Calculated properties

zinc blende InAs, Co_In defect, defect conc. 1E20/cm3, q = -1, 3 unpaired e⁻, excl. free-carrier scattering by PBEsol (partly with r2SCAN force constants) + T-matrix and Boltzmann transport (remark: the same calculation in r2SCAN missed its lab check on dopants that give free carriers; leaves out scattering by the defect's spin or reorientation; the host's gap nearly or wholly closes in this functional) => lattice thermal conductivity at 300 K (with only the defect's mass change) 18.3 W/(m K)
SnS2-supported ZrSSe layer (S-Zr-Se bottom to top) in AbC AbC registry, stacking order: bottom → top, anions: uppercase, in-plane lattices: strained to match by rev-vdW-DF2 (remark: not checked against measurements; sensitive to the choice of valence shells) => interlayer spacing between the facing atomic planes 2.908 Å
the reaction O2* → 2 O* on Ir(211) precovered with 1.6 hfac per nm², 1.82 nm² cell, hfac: hexafluoroacetylacetonate by harmonic transition-state theory on RPBE//rev-vdW-DF2 (remark: any barrier to entering the layer is left out) => log10 of the reaction probability per collision from the gas (300 °C, if the layer doesn't block it) 0.0
heavily doped GaSb (F-43m) with 3.12% substitution of Ga by Cd ([Cd] = 5.5×10²⁰ cm⁻³), periodic impurity array (q = 0), undoped r2SCAN+rVV10 latt. params., w/o SOC by TASK on r2SCAN geometries (remark: the same calculation in HSE06 missed its lab check) => rise of the absorption edge (undoped host with as many holes in rigid bands) 0.504 eV, optical effective mass (undoped host with as many holes in rigid bands) 0.306 m_e, unscreened plasma energy (undoped host with as many holes in rigid bands) 1.57 eV
gas-phase ligand exchange between SnH3(CH3) and AlH3 to form SnH4 and AlH2(CH3) by PBE0-D3(BJ)//ωB97X-D3(BJ) (remark: not checked against measurements) => reaction enthalpy at 298 K -23.5 kJ/mol
amorphous multicomponent oxide with In, Ga and Zn cations in a mole ratio of 3:1:1, In atom (bonded to 5 O; 3.70 Å from the defect) at an O vacancy holding one H (charge -1; as H on metal; the missing O was bonded to 2 In and 2 Zn; nearest metals Zn at 1.9 Å, In at 2.2 Å, In at 2.3 Å, Zn at 2.3 Å and Zn at 3.0 Å) by HSE06 on r2SCAN geometries (remark: such values missed their lab check, which had only other elements; a learned potential made the glass; it may ionize in a larger cell; metals trap two of the electrons, and in HSE06 such forms are almost never as stable as charge +1) => quadrupole coupling C_Q of ¹¹⁵In 251 MHz
reconstructed a-Al2O3 surface with F, recoil ejection of F from the surface, fluorine at a depth of 1.58 Å from the slab's highest atom, attached through 2 F–Al bonds, recoiling perpendicularly outward, 0 K, 1.11 nm² cell by HSE06 on r2SCAN geometries (remark: not checked against measurements; a learned potential made the glass) => frozen-atom removal energy (to take neutral F far away with every atom frozen) 7.42 eV
amorphous SiOCN with 11 at.% H (Si40O40N18C10H14 model), reaction Si-N + HBr → Si-Br + H-N of one molecule with one Si-N bond, at one 1.75 Å bond picked for a low transition state and for a low product, with the attacked Si bonded to 2 O and 2 N, and the leaving N to 3 Si at angles of 125° and 126° to the bond, in the product by r2SCAN+rVV10 (remark: the glass is a bond-switching model) => Bader charge of the attacked Si 3.10 e, Bader charge of the leaving N -1.98 e, Bader charge of the molecule's Br -0.68 e, Bader charge of the transferred H 0.45 e
an extra Ru atom in amorphous GeSe, charge 0, mean over cells' lowest sites by HSE06 on r2SCAN geometries (remark: not checked against measurements; a learned potential made the glass) => solution energy (against a free Ru atom) -6.17 eV
α-cristobalite SiO2(101) at a hydroxyl coverage of 4.9 nm⁻² (one OH per silanol Si), reaction O-GeF3* + H2O → O-GeF2(OH)* + HF (co-reactant's ligand exchange; following O-H* + GeF4 → O-GeF3* + HF; the grafted Ge is bonded to one O of the surface), in-plane supercell area of 1.63 nm² by transition-state theory on rev-vdW-DF2//r2SCAN+rVV10 (remark: r2SCAN+rVV10 missed its lab check on barriers; a higher saddle may lie on the way; the products lie above the transition state) => log10 of the rate constant of crossing the barrier in s⁻¹ (from the adsorbed state, 400 °C) 10.0
amorphous hydrogenated silicon with 10 at.% hydrogen content (simulated as H12Si108), reaction Si-H + NH3 → Si-NH2 + H2 of one molecule with one Si-H bond, one 1.51 Å Si–H bond chosen for a low-energy product, attacked Si bonded to 1 H and 3 Si, leaving H bonded to 1 Si by r2SCAN+rVV10 (remark: this method missed its lab check on reaction energies; a learned potential made the glass; some cells of the glass have a lower form) => free energy of reaction (each gas at 1 bar, with the by-product removed to the gas, 25 °C) -0.52 eV, free energy of reaction (each gas at 1 bar, with the by-product removed to the gas, 400 °C) -0.42 eV, free energy of reaction (each gas at 1 bar, with the by-product removed to the gas, 900 °C) -0.33 eV
the third transition state in the aqueous cleavage of the Si-Si bond of Si(OH)3-Si(SiH3)3 (a cluster model of silicon) by HF2⁻, 3 further explicit waters, etchant at 1 mol/L, associative path; at this point: 3 H transfers by B3LYP-D4/C-PCM => Si-Si distance (bond to the leaving group) 4.024 Å, magnitude of the imaginary frequency 1538 cm-1
TaTiN2 (I4_1/amd, no. 141), V_Ti–O complex, O adjacent to 1 Ti, 2 Ta, 3 N by r2SCAN meta-GGA (remark: the real crystal is probably full of vacancies, unlike this ideal one) => shortest O-Ti distance 1.95 Å, shortest O-Ta distance 2.00 Å, shortest O-N distance 2.16 Å, distance of O from the nearest ideal Ti site (a vacated one) 1.19 Å
polar orthorhombic (Pca21) ZrO2 with La on 6.25% of the cation sites and compensating vacancies on 1.56% of the O sites, clamped to the polar phase's (001) plane at +3% biaxial strain, in its own lowest orientation, one quasi-random Zr30La2O63 cell by r2SCAN meta-GGA (remark: not checked against measurements) => shortest edge of the pseudocubic cell 5.022 Å, middle edge of the pseudocubic cell 5.252 Å, longest edge of the pseudocubic cell 5.476 Å
beta-Ga2O3 (C2/m, no. 12), Fe_Ga–Cl_O, charge +1, spin 5/2, on the O site with 3 Ga at a mean 1.91 Å and the Ga site with 6 O at a mean 2.00 Å, about C1 symmetry, nucleus: O with 3 Ga at 1.88 to 2.09 Å and 1 Fe at 2.06 Å, 2.06 Å from the atom with the most spin by HSE06 hybrid DFT => net p spin on the atom (in its PAW sphere) 0.073 electrons
gaseous WHF, name: fluorohydridotungsten by binary-encounter-Bethe (BEB) theory on G0W0 levels//ωB97X-D3(BJ) (remark: not checked against measurements) => peak total electron-impact ionization cross section 7.77 Å², electron energy at the peak of the ionization cross section 72 eV